Calculated properties

compound  case  method  Ge–Si distance for the bond formed in the reaction, in the product [angstrom]  Ge–H distance for the bond formed in the reaction, in the product [angstrom]
H-passivated Si(001)-(2×1)  reaction Ge2H6(g) + H* → GeH3* + GeH4(g) (exchange with a surface group; the molecule's Ge atom gives one of its own H atoms to the leaving group, and takes the surface's) at a surface Si atom, in-plane supercell area 2.36 nm²  r2SCAN+rVV10  2.37  1.53